Calculated properties

Crystal & Space group & System & Functional & Remark & Energy of the lowest plasmon for the best-conducting or the mean polarisation [eV] \\
\hline
trigonal La$_{2}$AlI$_{3}$ & P$\bar{3}$m1 & - & r2SCAN, for the best-conducting or the mean polarisation & above a zero of ε1 at 0.51 eV that is too damped to count & 14.36 \\
K12MoO6 & R-3 & - & r2SCAN, for the best-conducting or the mean polarisation & - & 2.30 \\
TiN & - & - & r2SCAN, for the best-conducting or the mean polarisation & - & 2.74 \\
orthorhombic In$_{6}$Ga & Pbcm & - & r2SCAN, for the best-conducting or the mean polarisation & - & 11.31 \\
ScHfN2 & P63/mmc & - & r2SCAN, for the best-conducting or the mean polarisation & above a zero of ε1 at 0.96 eV that is too damped to count & 14.37 \\
cubic YSc$_{6}$Se$_{8}$ & Fm$\bar{3}$m & wavelength: 633, thickness: 10 & PBEsol, for the best-conducting or the mean polarisation & above a zero of ε1 at 1.74 eV that is too damped to count & 17.79 \\
orthorhombic SrWO$_{2}$N & Pmma & - & r2SCAN, for the best-conducting or the mean polarisation & - & 2.28 \\
Li3SrNiBi5 & P21/m & - & r2SCAN, for the best-conducting or the mean polarisation & - & 12.90 \\
Y5SnS4 & I4/m & - & r2SCAN+rVV10, for the best-conducting or the mean polarisation & above a zero of ε1 at 1.65 eV that is too damped to count & 16.84 \\
tetragonal CuPb$_{2}$ & P4$_{2}$/mnm & - & r2SCAN, for the best-conducting or the mean polarisation & above a zero of ε1 at 1.36 eV that is too damped to count & 9.95 \\
Zr2CI2 & P-3m1 & - & r2SCAN, for the best-conducting or the mean polarisation & above a zero of ε1 at 0.70 eV that is too damped to count & 18.64 \\
SrY2Te3 & Immm & - & r2SCAN, for the best-conducting or the mean polarisation & - & 1.86 \\
TaNbRe2 & Fm-3m & - & r2SCAN, for the best-conducting or the mean polarisation & above a zero of ε1 at 0.75 eV that is too damped to count & 15.34 \\
triclinic CuSF & P$\bar{1}$ & - & r2SCAN, for the best-conducting or the mean polarisation & above a zero of ε1 at 2.42 eV that is too damped to count & 16.00 \\
rhombohedral CuZnS$_{2}$ & R3m & - & r2SCAN, for the best-conducting or the mean polarisation & - & 1.22 \\
tetragonal Nb$_{5}$Se$_{4}$ & I4/m & - & r2SCAN, for the best-conducting or the mean polarisation & above a zero of ε1 at 1.88 eV that is too damped to count & 21.89 \\
cubic NaSr$_{3}$Ta$_{4}$O$_{12}$ & Im$\bar{3}$ & - & r2SCAN, for the best-conducting or the mean polarisation & - & 2.20 \\
tetragonal NaMgPb & P4/nmm & - & r2SCAN, for the best-conducting or the mean polarisation & - & 1.83 \\
monoclinic Pd$_{5}$B & P2$_{1}$/c & - & r2SCAN, for the best-conducting or the mean polarisation & above a zero of ε1 at 5.35 eV that is too damped to count & 22.94 \\
VRuRh3Ir & Amm2 & - & r2SCAN, for the best-conducting or the mean polarisation & - & 9.73 \\
tetragonal LiTa$_{8}$Mo$_{4}$N$_{16}$ & P4/mmm & - & r2SCAN+rVV10, for the best-conducting or the mean polarisation & above a zero of ε1 at 2.54 eV that is too damped to count & 15.67 \\
cubic InPd$_2$Pr & Fm$\bar{3}$m, cubic & - & r2SCAN+rVV10, for the best-conducting or the mean polarisation & above a zero of ε1 at 2.33 eV that is too damped to count & 11.98 \\
trigonal ScAl$_{18}$N$_{17}$ & P3m1 & - & r2SCAN, for the best-conducting or the mean polarisation & - & 1.82 \\
cubic CoCu$_{7}$Ga$_{8}$Al$_{8}$ & F$\bar{4}$3m & - & r2SCAN, for the best-conducting or the mean polarisation & above a zero of ε1 at 2.33 eV that is too damped to count & 15.08 \\